formula & system & functional & kinetic energy of the MoF along the normal (at 174.03 fs) [eV] & kinetic energy of the MoF along the normal (at 219.8 fs) [eV] \\
\hline
initially adsorbate-free Mo(100) slab with F added at an areal density of 7.6 nm⁻² & recoil ejection of MoF from the surface, MoF with its shared ligands kicked outward normal to the surface, its Mo bonded to 8 surface Mo atoms and its F atoms making 1 bonds to surface Mo, Mo 1.60 Å under the uppermost atom, 0.79 nm², 0 K, one run at 7.767 eV recoil & r²SCAN molecular dynamics & 0.76 & 0.58 \\